Simulation summary

intermetallic Sr3Zn3Al (P-1), neutral point defect Zn_Sr (7-fold site), calculated in a cell of 28 atoms / rev-vdW-DF2 / electronic DOS in a window of about ±0.4 eV centered on the Fermi energy: 0.672 states/eV per atom